At the RPBE//rev-vdW-DF2 level, the reaction Ru(dmbd)(CO)3* → Ru(CO)3* + dmbd* on Ru(10-15) precovered with 5.9 O per nm² (1.69 nm² cell, dmbd: 2,3-dimethylbutadiene) (remark: the layer rearranges into a higher form than its reference, and a lower one may exist; the search may have missed a lower arrangement of the layer; a lower path, on which other bonds change too, may exist; DFT didn't follow the whole path) shows an activation barrier from the adsorbed reactant of 0.87 eV and an energy of the transition state relative to the gas-phase reactant of 0.63 eV.
At the DFT (r2SCAN) level, an O atom (bonded to 3 In; 3.24 Å from the defect) at an O vacancy holding one H (charge +1; as H on metal; the missing O was bonded to 3 In and 1 Ga; nearest metals In at 2.1 Å, In at 2.1 Å, Ga at 2.4 Å, In at 2.6 Å and In at 3.6 Å) in amorphous In-Ga oxide (In:Ga = 3:1) (remark: not checked against measurements; a learned potential made the glass; without the cell's charged background, about 0.2 eV higher per unit of positive charge; with the core hole its sign may differ) shows an initial-state O 1s binding-energy shift (relative to its element's mean in the defect-free film) of -0.55 eV and an initial-state O 1s binding-energy shift (relative to the same atom without the defect) of 0.05 eV.
At the r2SCAN+rVV10 level, the band of the bend of OH bonded to Si (the 3rd highest in wavenumber of 3 such; one mode per cell) at the reacting site before the step O-H* + O-Si(nPr)Cl2* → (O)2Si(nPr)Cl* + HCl (earlier: Si(nPr)Cl3 binds at O-H and loses Cl as HCl) on amorphous SiO₂ surface carrying 4.1 × 10¹⁴ OH/cm² (1.5 nm² supercell) (remark: one small patch, and a learned potential made the glass) shows a share of the named motion in the band of 71 %.
At the ωB97X-D3(BJ) level, the reactant complex of the gas-phase addition Mo((CH3)3CN)2(N(CH3)2)2 + CH3OH → Mo((CH3)3CNH)((CH3)3CN)(N(CH3)2)2(CH3O) (total electron spin 0) shows an entropy at 298 K and 1 bar relative to the separated reactants of -162.1 J/(mol K) and a total Hirshfeld charge on the first reactant's atoms of 0.05 e.